Simulation summary

compound  case  theory  remark  transition level above valence band of monoclinic HfO2 (+1/0) [eV]
H interstitial defect in the vicinity of the monoclinic HfO₂(001)/a-SiO₂ interface  d = 0.9 Å from interface 1 into a-SiO₂, bonding: 1 O (q = +1), 1 Si (q = -1)  HISS  one site in one model; one charge is only metastable; the H stays a proton, with its electrons on the stack's own atoms; the same calculation in HSE06 missed its lab check  6.70